Simulation summary

| Compound | Case | Functional | Ir–H distance (bond broken in the reaction) [Å] | Iridium-hydrogen bond order from Mayer analysis for the bond that the reaction breaks | Separation of the oxygen and hydrogen atoms between which the reaction forms a bond [Å] | Mayer bond order of the O–H bond formed in the reaction |
|---|---|---|---|---|---|---|
| gas-phase O + IrH(CO)4 abstraction product complex before dissociation into Ir(CO)4 and OH | spin multiplicity 3 | ωB97X-D3(BJ) | 2.56 | 0.07 | 0.99 | 0.91 |